Within r2SCAN, N on P's site next to O on P's site in zinc-blende InP in F-43m (charge -1, C1 but nearly Cs symmetry) is found to have an average O–In bond length (3 bonds of the defect O, 64-site supercell, single k-point) of 2.182 angstrom, an average N–In bond length (3 bonds of the defect N, 64-site supercell, single k-point) of 2.213 angstrom and a net integrated spin magnetization of 0 μB.